1. TiAlN2 (I4_1/amd), one I atom captured by the N monovacancy, I next to 3 Al and 3 Ti and 10 N: r2SCAN meta-GGA I LVM energy (lowest of 3 modes, fixed host) 27 meV, energy quantum of the second-highest of the three localised iodine vibrations with the host held fixed 31 meV, highest of the three localised-mode energies of iodine (frozen host) 34 meV